With r2SCAN+rVV10, we obtain for the (112̄2) LaHg₂ surface (P6/mmm) a γ_surf of 1.0 J/m².
With r2SCAN+rVV10, we obtain for the (100) surface of InAlSb2 (P-4m2) a γ_surf of 0.7 J/m².
Calculations on the (001) surface of ZrTi3N (Cmcm) with r²SCAN yield a γ_surf of 2.0 J/m².
Calculations on the (110) Ca₄S₃ surface (I4̄3d) with r2SCAN+rVV10 yield a γ_surf of 0.2 J/m².